Within ωB97X-D3(BJ), gaseous FeCpH⁺ (quartet, rearranged, cation of: (cyclopentadienyl)hydridoiron) is found to have a Hirshfeld charge on the Fe atom of 0.57 e and a Hirshfeld spin population on the Fe atom of 2.92.
Within HSE06 hybrid DFT, an ordinary near-interfacial Si–Si bond in a SiO2-on-Si0.5Ge0.5(001) stack (Si0.5Ge0.5 strained to a∥ = a_Si) (1.6 Å into the Si0.5Ge0.5 from interface 1, total charge 0, reaction: Si-Si + HF → Si-F + H-Si) (remark: one path at one site in one model; the products have a lower arrangement; not checked against measurements) is found to have a reverse barrier of 1.72 eV and a reaction energy (final less initial state) of 0.34 eV.
Within ωB97M-V/SMD//B3LYP-D4, the aqueous cleavage of the Si-O bond of Si(CH3)3-OSi(OH)3 (a cluster model of a silylated oxide or low-k film) by OH⁻ with N(CH3)4⁺ (3 additional explicit water molecules, 1 M preassociated etchant, associative pathway) (remark: this method missed its lab check) is found to have an electronic energy of the reactant complex relative to the separated reactants of -92.5 kJ/mol, an electronic energy of the first transition state relative to the separated reactants (Si-O forms) of -0.2 kJ/mol, an electronic energy of the intermediate relative to the separated reactants (adduct) of -21.9 kJ/mol, an electronic energy of the second transition state relative to the separated reactants (Si-O breaks) of -12.1 kJ/mol and an electronic energy of the product complex relative to the separated reactants of -81.1 kJ/mol.
Within PBE0-D3(BJ), the gas-phase reaction SiF3(OtBu) → SiF3 + OtBu is found to have a Si-O distance to the leaving ligand in the reactant of 1.590 Å, a total Wiberg-Mayer bond order to the leaving ligand of 0.86, a relaxed force constant of the bond that breaks of 575 N/m, a Bader charge on the leaving ligand in the reactant of -0.78 e and an electronic dissociation energy to unrelaxed fragments of 527 kJ/mol.
Within ωB97X-D3(BJ), gaseous MgCl(OEt) (name: chloro(ethoxo)magnesium) is found to have a Mg-Cl distance of 2.176 Å, a Mg-O distance of 1.754 Å and a Cl-Mg-O angle of 179 degrees.
A Ga atom (bonded to 4 O; 3.59 Å from the defect) at an O vacancy holding one H (charge -1; as H on metal; the missing O was bonded to 1 In and 2 Zn; nearest metals Zn at 1.9 Å, Zn at 2.3 Å, Zn at 2.9 Å, In at 2.9 Å and Zn at 3.3 Å) in amorphous indium gallium zinc oxide with an atomic ratio of In:Ga:Zn = 1:1:2 was studied in HSE06 on r2SCAN geometries (remark: such values missed their lab check; a learned potential made the glass; it may ionize in a larger cell; metals trap two of the electrons, and in HSE06 such forms are almost never as stable as charge +1; includes a lasting rearrangement of the glass), where its quadrupole coupling C_Q of ⁷¹Ga equals -13.0 MHz.
aniline adsorbed on β-Si3N4(0001) with 6.0 F and 6.0 NH per nm² (non-dissociative adsorption, θ = 0.67 nm⁻²) was studied in rev-vdW-DF2//r2SCAN+rVV10 (remark: not checked against measurements), where its adsorption energy (negative if bound) equals -0.58 eV.
Within HISS, a missing indium atom adjacent to zinc-site lithium (v_In–Li_Zn) in InGaZnO4 (space group P2/m) (ordered-cation cell, In site, coordination number 6 (O), d_avg = 2.19 Å, M = 1 μB (q = -1), M = 2 μB (q = -2), metastable at q = -1) (remark: may be a broken-symmetry spin state; one charge is never the lowest (negative U); such values missed their lab check) is found to have a vertical emission energy if radiative (electron capture at charge -1) of 1.11 eV, a vertical photoionization energy (electron release from charge -2) of 3.81 eV, a vertical emission energy if radiative (hole capture at charge -2) of 0.24 eV and a vertical photoionization energy (hole release from charge -1) of 2.93 eV.
Within HSE06 hybrid DFT, substitutional nickel (Ni_C) in cubic diamond (C) (net magnetization 1 μB (q = +1), 2 μB (q = 0)) (remark: the spin is unsure; such values missed their lab check) is found to have an emission width at 0 K (hole capture at charge 0) of 0.23 eV.
Within harmonic transition-state theory on rev-vdW-DF2, the reaction AlH2(Me-amd)* → AlH(Me-amd)* + H* on Rh(111) (Me-amd: N,N'-dimethylacetamidinate) (remark: this method missed its lab check on barriers; a bond is so stretched that an adsorbate may be little more than its pieces; the path may not begin at the reactant's pose; no saddle was found on the path) is found to have a log10 of the forward rate constant in s⁻¹ (200 °C) of 13.0, a log10 of the forward rate constant in s⁻¹ (300 °C) of 13.1 and a log10 of the forward rate constant in s⁻¹ (400 °C) of 13.1.
A Ga atom (bonded to 4 O at 1.83 to 1.90 Å) (the highest in coupling of 3 such) in amorphous Ga-Zn-O with Ga:Zn = 2:1 (defect-free, melt-quenched sample 1) was studied in r2SCAN with semicore states (remark: such values missed their lab check; a learned potential made the glass), where its quadrupole coupling C_Q of ⁷¹Ga equals 10.2 MHz.
the gas-phase reaction SiHMe(OEt)2 → SiH(OEt)2 + Me was studied in PBE0-D3(BJ), where its Si-C distance to the leaving ligand in the reactant equals 1.854 Å, its total Wiberg-Mayer bond order to the leaving ligand equals 0.87, its relaxed force constant of the bond that breaks equals 303 N/m, its Bader charge on the leaving ligand in the reactant equals -0.70 e and its electronic dissociation energy to unrelaxed fragments equals 437 kJ/mol.
Within r2SCAN meta-GGA, V_N near the interface of SiO2 and Si3N4, with SiO2 on top (depth 0.7 Å in a-Si3N4 from interface 1, site with 3 Si bonds, Fermi level at the a-Si3N4 valence-band maximum, referenced to N2 molecules) (remark: one site in one model; not checked against measurements) is found to have a formation energy (charge 0) of 4.70 eV and a formation energy (charge -1) of 6.90 eV.
Within r2SCAN+rVV10, the band of the bend of CH bonded to two C and Hf (mixed with the C-C stretch of CH bonded to two C and Hf; the highest in wavenumber of 6 such; 2 modes per cell) at the reacting site after the step O-H* + HfCp(NMe2)3 → O-Hf(C5H5)(NMe2)2* + HNMe2 on α-cristobalite SiO2(101) with 4.9 single silanols per nm² (1.6 nm² cell) (remark: such values missed their lab check in r2SCAN+rVV10; the product may have lower forms) is found to have a harmonic wavenumber (intensity-weighted mean) of 1466 cm-1 and a harmonic wavenumber with D in place of H of 1349 cm-1.
Within rev-vdW-DF2, the reaction Rh(Me-amd)* → Rh(CH3NC(CH3)NCH2)* + H* on Al/Rh-terminated RhAl(110) (Me-amd: N,N'-dimethylacetamidinate) (remark: this method puts whole depositions too far uphill) is found to have a reaction energy (each species adsorbed separately) of -0.22 eV.
a 5-atom Ni cluster on monolayer MoSe2 (lowest form found, unreacted with the surface) was studied in DFT (PBEsol) (remark: the same calculation in r2SCAN+rVV10 missed its lab check; rests on an intact structure that is metastable against reacting with the surface), where its binding energy per atom against isolated adatoms (positive if bound) equals 0.06 eV, its energy to detach one atom as an isolated adatom equals 0.06 eV, its energy per atom relative to the bulk metal equals 1.80 eV, its binding energy per atom against free atoms (positive if bound) equals 3.66 eV and its energy to split into adsorbed clusters of 3 and 2 atoms equals 0.24 eV.